Q: What does SCAN+rVV10 give for TiS₃ [P2₁/m] (+4.5% shear strain between [010] and [001])?
A: The electron band mass is 0.87 m_0.

Task: estimate the PBEsol result for InPS₂Se₂ [P1].
Answer: incompressibility 20 GPa

Q: What does r²SCAN+D3(BJ) give for Y₆MoO₁₂ [R3̄]?
A: The E_f is -3.61 eV per atom.

Task: estimate the HSE06 result for Fe₁₂NiPd₃ [Pm3̄m] (on the lattice of Fe12Co3Ni).
Answer: calculated bandgap energy 0.00 eV

Q: What does r2SCAN give for ZrTi5N8 [Cmmm] (on the lattice of ZrTi5O8)?
A: The mean density of states in a window of roughly ±0.4 eV centred on EF is 0.291 states/eV per atom.

Q: What does PBEsol give for ordered Mg₀.₂₅Hg₀.₇₅Se₀.₇₅Te₀.₂₅ [Amm2]?
A: The E_f is -0.41 eV per atom.

Q: What does HSE06 give for ordered Mg₀.₂₅Zn₀.₇₅S₀.₅Se₀.₅ [Pmm2]?
A: The mass per unit volume is 4.132 g/cm^3, the nearest-neighbor distance averaged over all atoms is 2.415 Å, the unit cell dimension a is 3.968 Å, the cell parameter along the b axis is 3.981 Å, the unit-cell parameter c is 11.26 Å and the avg. NN distance at the Mg site (4 neighbors) is 2.495 Å.

Q: What does r²SCAN+rVV10 give for PdCo₂PtSn₂ [P3m1]?
A: The magnetization M is 0.49 μB per atom.